DFT results

At the r2SCAN level, Gd6OsO12 (R-3) shows a volume of 14 Å³/atom. At the r2SCAN+U+rVV10 level, MnRb2Br6 (Fm-3m) shows a volume of 30 Å³/atom.